1. P4/nmm SnO(001) on Pnma SrHfO3(010): r2SCAN+rVV10 interface separation energy 0.440 J m-2, shortest film–substrate distance 3.18 Å, interface dipole potential 0.0348 eV